{"formula": "TaNbP2", "sg": "C2, no. 5", "case": "neutral phosphorus vacancy (site 3 of 4), 36 atoms per supercell", "xc": "r²SCAN", "mean outward relaxation of the nearest neighbours around the defect [Å]": 0.017, "largest displacement of a host atom [Å]": 0.050}
{"formula": "Ti5In2Sb", "sg": "I4/mmm, no. 139", "case": "neutral titanium vacancy (next to 4 Sb and 8 Ti), 32 atoms per supercell", "xc": "r²SCAN", "mean outward relaxation of the nearest neighbours around the defect [Å]": -0.004, "largest displacement of a host atom [Å]": 0.049}
{"formula": "Nb3W3Mo2", "sg": "R-3m", "case": "neutral Mo-on-W antisite (next to 6 Nb and 2 W), 32-atom cell", "xc": "r²SCAN", "mean outward relaxation of the nearest neighbours around the defect [Å]": -0.005, "largest displacement of a host atom [Å]": 0.007}
{"formula": "Ba3Mg2Cu2Sb4", "sg": "P-3m1, no. 164", "case": "neutral barium vacancy (9-fold site), 44 atoms per supercell", "xc": "r²SCAN", "mean outward relaxation of the nearest neighbours around the defect [Å]": -0.012, "largest displacement of a host atom [Å]": 0.086}
{"formula": "In2AlN2As", "sg": "Imm2, no. 44", "case": "neutral nitrogen antisite on the arsenic site, 30 atoms per supercell", "xc": "r²SCAN", "mean outward relaxation of the nearest neighbours around the defect [Å]": -0.348, "largest displacement of a host atom [Å]": 0.380}
{"formula": "In5S8", "sg": "I-4m2", "case": "neutral S vacancy (4-fold site), 26-atom cell", "xc": "r²SCAN", "mean outward relaxation of the nearest neighbours around the defect [Å]": 0.822, "largest displacement of a host atom [Å]": 2.373}
{"formula": "La2CrGa6", "sg": "Fm-3m, no. 225", "case": "neutral gallium antisite on the chromium site, 36 atoms per supercell", "xc": "PBEsol", "remark": "not the ground state", "mean outward relaxation of the nearest neighbours around the defect [Å]": 0.160, "largest displacement of a host atom [Å]": 0.160}
{"formula": "Ta2O5", "sg": "Cmcm", "case": "neutral Ta vacancy, 42-atom cell", "xc": "r²SCAN", "mean outward relaxation of the nearest neighbours around the defect [Å]": -0.066, "largest displacement of a host atom [Å]": 1.419}
{"formula": "Hf6VSb2", "sg": "P31m, no. 157", "case": "neutral antimony vacancy, 27 atoms per supercell", "xc": "r²SCAN", "mean outward relaxation of the nearest neighbours around the defect [Å]": -0.012, "largest displacement of a host atom [Å]": 0.177}
{"formula": "K4RuN6O12", "sg": "R-3, no. 148", "case": "neutral nitrogen vacancy, 46 atoms per supercell", "xc": "r²SCAN", "mean outward relaxation of the nearest neighbours around the defect [Å]": -0.577, "largest displacement of a host atom [Å]": 1.133}
{"formula": "Zr3Ta5C8", "sg": "C2/m, no. 12", "case": "neutral tantalum antisite on the zirconium site (site 2 of 2), 48 atoms per supercell", "xc": "r²SCAN", "mean outward relaxation of the nearest neighbours around the defect [Å]": -0.055, "largest displacement of a host atom [Å]": 0.058}
{"formula": "Cd3ZnSeTe3", "sg": "Pm, no. 6", "case": "neutral cadmium vacancy (next to 1 Se and 3 Te), 32 atoms per supercell", "xc": "PBEsol", "mean outward relaxation of the nearest neighbours around the defect [Å]": -0.294, "largest displacement of a host atom [Å]": 0.406}
{"formula": "Ga3BN2As2", "sg": "Cm, no. 8", "case": "neutral arsenic vacancy (next to 2 B and 2 Ga), 32 atoms per supercell", "xc": "r²SCAN", "mean outward relaxation of the nearest neighbours around the defect [Å]": -0.486, "largest displacement of a host atom [Å]": 1.777}
{"formula": "Sc2Zn3Si", "sg": "Fmmm", "case": "neutral Sc vacancy (next to 2 Sc, 2 Si and 10 Zn), 36-atom cell", "xc": "r²SCAN", "mean outward relaxation of the nearest neighbours around the defect [Å]": -0.056, "largest displacement of a host atom [Å]": 0.305}
{"formula": "Hf5Ga2N3", "sg": "R-3m, no. 166", "case": "neutral hafnium vacancy (site 1 of 3), 40 atoms per supercell", "xc": "r²SCAN", "mean outward relaxation of the nearest neighbours around the defect [Å]": 0.127, "largest displacement of a host atom [Å]": 0.129}
{"formula": "Ba3SrTa2O9", "sg": "P6_3/m, no. 176", "case": "neutral barium vacancy (6-fold site), 30 atoms per supercell", "xc": "r²SCAN", "mean outward relaxation of the nearest neighbours around the defect [Å]": 0.145, "largest displacement of a host atom [Å]": 0.260}
{"formula": "NbCoAl5", "sg": "P4/mmm, no. 123", "case": "neutral cobalt vacancy, 28 atoms per supercell", "xc": "r²SCAN", "mean outward relaxation of the nearest neighbours around the defect [Å]": -0.025, "largest displacement of a host atom [Å]": 0.037}
{"formula": "Zn2SiGeP4", "sg": "I-4, no. 82", "case": "neutral zinc antisite on the germanium site, 40 atoms per supercell", "xc": "r²SCAN", "mean outward relaxation of the nearest neighbours around the defect [Å]": 0.012, "largest displacement of a host atom [Å]": 0.055}
{"formula": "2H-WTe2", "sg": "P63/mmc", "case": "neutral W-on-Te antisite, 24-atom cell", "xc": "r²SCAN+rVV10", "mean outward relaxation of the nearest neighbours around the defect [Å]": -0.262, "largest displacement of a host atom [Å]": 0.270}
{"formula": "Cd3Zn2Se4Te", "sg": "Cm, no. 8", "case": "neutral selenium antisite on the cadmium site (site 2 of 3), 30 atoms per supercell", "xc": "r²SCAN", "mean outward relaxation of the nearest neighbours around the defect [Å]": 0.039, "largest displacement of a host atom [Å]": 0.273}
{"formula": "TiSn3S6Se2", "sg": "P-3m1, no. 164", "case": "neutral sulfur vacancy (site 3 of 3), 36 atoms per supercell", "xc": "r²SCAN+D3(BJ)", "mean outward relaxation of the nearest neighbours around the defect [Å]": 0.389, "largest displacement of a host atom [Å]": 0.409}
{"formula": "In7GaPAs7", "sg": "P1", "case": "neutral As vacancy (site 3 of 7), 32-atom cell", "xc": "r²SCAN", "mean outward relaxation of the nearest neighbours around the defect [Å]": -0.210, "largest displacement of a host atom [Å]": 0.552}
{"formula": "Li2TlAlSe4", "sg": "I-4", "case": "neutral Li vacancy (site 1 of 2), 32-atom cell", "xc": "r²SCAN", "mean outward relaxation of the nearest neighbours around the defect [Å]": -0.086, "largest displacement of a host atom [Å]": 0.088}
{"formula": "Zr5AgIn3", "sg": "P6_3/mcm, no. 193", "case": "neutral zirconium vacancy (14-fold site), 36 atoms per supercell", "xc": "r²SCAN", "mean outward relaxation of the nearest neighbours around the defect [Å]": -0.018, "largest displacement of a host atom [Å]": 0.086}